{"compound": "NaLiAl2Se4", "space_group": "C222_1, #20", "system": "neutral vacancy on the Na sublattice, vs. pure elements, 32 atoms/cell", "method": "SevenNet-l3i5 (machine-learned potential)", "formation enthalpy [eV]": 1.90}